Simulation summary

At the time-dependent r²SCAN level, FeBi$_3$O$_7$ (C222$_1$) shows a main peak position of the TDDFT energy-loss function of 20.7 eV.